Calculated properties

DFT (r2SCAN) run on NaHF2 [Pnnm], at 300 K finished: lattice thermal diffusivity = 1.9 mm²/s, anharmonic linewidth/frequency (heat-capacity-weighted, %) = 3.0